Formula	Space group	Case	Theory	Remark	Substitution energy [eV]
orthorhombic Zr2TiIr2In3 intermetallic	Amm2, no. 38	Ta_Zr, 1 out of 6	DFT-r2SCAN	doubtful	1.32